Ag16Cd7TcSi8O32 [P1, no. 1] by HSEsol → formation energy -1.38 eV per atom
Y2Ge2O7 [P43212] by DD-r2SCANH with spin-orbit coupling → calculated band gap 7.32 eV
α-PbO2-type germania, (021) surface by GGA-PBEsol → ionization potential 8.12 eV
PaVO5 [Pbcm, no. 57] by r2SCAN meta-GGA → net magnetic moment 0.00 μB per atom
Fe2Co13 [P-1, no. 2], (120) surface by r2SCAN meta-GGA → surface energy 2.43 J/m²
Ba2SrTeO6 [R-3, no. 148] by DD-r2SCANH with spin-orbit coupling → excess of the least direct gap over the band gap by DD-r2SCANH 0.12 eV
paraelectric barium aluminate by the study of doping limits (r2SCAN, against HSE06's band edges) → n-type doping limit below the conduction-band bottom -0.33 eV
Er4Zr3O12 [P-1, no. 2], (111) surface by r2SCAN meta-GGA (remark: 4f levels left out) → ionization potential 6.41 eV
MgB9N [R-3m, no. 166], silicon substitutional on nitrogen (Si_N) by the study of a defect (r2SCAN, against HSE06's band edges) → defect's formation energy in mid-gap, under the growth that favours it 3.88 eV, defect's formation energy in mid-gap on its cheapest site, under the growth that favours it 3.88 eV
Ti4SnC3 [P63/mmc, no. 194], (10-11) surface by r2SCAN+rVV10 → surface energy 2.35 J/m²
Sc2PtSi [Amm2, no. 38] by r2SCAN meta-GGA → formation energy -1.09 eV per atom
Lu24Cu7FeO48 [P-1, no. 2] by r2SCAN meta-GGA (remark: the magnetic order is undecided) → net magnetic moment 0.04 μB per atom